DFT results

[r2SCAN] amorphous indium-zinc oxide (1:5 In:Zn), O atom (bonded to 4 Zn; 3.28 Å from the defect) at interstitial H (charge -1; as a hydroxyl; nearest metals Zn at 2.0 Å, Zn at 2.3 Å, Zn at 2.5 Å, Zn at 2.5 Å and Zn at 2.8 Å) (remark: not checked against measurements; a learned potential made the glass; it may ionize in a larger cell; metals trap two of the electrons, and in HSE06 such forms are almost never as stable as charge +1; without the cell's charged background, about 0.2 eV higher per unit of positive charge; with the core hole its sign may differ): O 1s XPS binding energy shift (initial-state approximation) referenced to the mean of all O sites in the defect-free film = -0.14 eV, O 1s BE shift (initial state only, same atom, defective minus pristine) = -0.30 eV
[r2SCAN] amorphous In-Ga-Zn-O (In:Ga:Zn = 3:1:2), O atom (bonded to 3 In and 1 Zn; 2.82 Å from the defect) at an O vacancy holding one H (charge +1; as H on metal; the missing O was bonded to 3 In and 1 Ga; nearest metals Ga at 1.9 Å, In at 2.2 Å, In at 2.3 Å, In at 2.7 Å and Zn at 3.0 Å) (remark: not checked against measurements; a learned potential made the glass; without the cell's charged background, about 0.2 eV higher per unit of positive charge; with the core hole its sign may differ): O 1s XPS binding energy shift (initial-state approximation) referenced to the mean of all O sites in the defect-free film = 0.20 eV, O 1s BE shift (initial state only, same atom, defective minus pristine) = -0.02 eV
[r2SCAN] amorphous In-Ga-Zn-O (In:Ga:Zn = 2:1:3), O atom (bonded to 3 In and 1 Ga; 2.75 Å from the defect) at interstitial H (charge -1; as a hydroxyl; nearest metals Ga at 2.3 Å, In at 2.7 Å, Zn at 2.7 Å, In at 2.9 Å and In at 3.0 Å) (remark: not checked against measurements; a learned potential made the glass; the structure isn't a minimum in HSE06; it may ionize in a larger cell; metals trap two of the electrons, and in HSE06 such forms are almost never as stable as charge +1; without the cell's charged background, about 0.2 eV higher per unit of positive charge; with the core hole its sign may differ): O 1s XPS binding energy shift (initial-state approximation) referenced to the mean of all O sites in the defect-free film = 0.22 eV, O 1s BE shift (initial state only, same atom, defective minus pristine) = 0.07 eV
[r2SCAN] amorphous gallium-zinc oxide (1:5 Ga:Zn), O atom (bonded to 1 Ga and 3 Zn; 2.83 Å from the defect) at an O vacancy (charge +2; the missing O was bonded to 2 Ga and 1 Zn; nearest metals Zn at 2.3 Å, Ga at 2.9 Å, Ga at 2.9 Å, Zn at 3.0 Å and Zn at 3.2 Å) (remark: not checked against measurements; a learned potential made the glass; includes a lasting rearrangement of the glass; without the cell's charged background, about 0.2 eV higher per unit of positive charge; with the core hole its sign may differ): O 1s XPS binding energy shift (initial-state approximation) referenced to the mean of all O sites in the defect-free film = 0.54 eV, O 1s BE shift (initial state only, same atom, defective minus pristine) = 0.15 eV